Compound	System	Functional	Remark	Result
O vacancy with 2 added H atoms near the amorphous Al2O3/amorphous InGaZnO4 interface	2.0 Å into the amorphous Al2O3 from interface 1	HISS	one site in one model; a lower structure may be missing; not checked against measurements	binding energy (positive if bound) relative to 2 free H atoms (charge +2 before and after) 4.81 eV; binding energy (positive if bound) relative to 2 free H atoms (Fermi level at the CBM of amorphous InGaZnO4) 4.81 eV
O vacancy with 2 added H atoms near the amorphous HfO2/amorphous InGa3Zn2O8 interface	1.0 Å into the amorphous HfO2 from interface 1	hybrid DFT (HSE06)	one site in one model; includes a wider rearrangement of the stack; a lower structure may be missing; the passivant doesn't stay bonded at the defect; not checked against measurements	binding energy (positive if bound) relative to 2 free H atoms (Fermi level at the VBM of amorphous InGa3Zn2O8) 10.52 eV; binding energy (positive if bound) relative to 2 free H atoms (Fermi level at mid-gap of amorphous InGa3Zn2O8) 7.66 eV; binding energy (positive if bound) relative to 2 free H atoms (Fermi level at the CBM of amorphous InGa3Zn2O8) 4.80 eV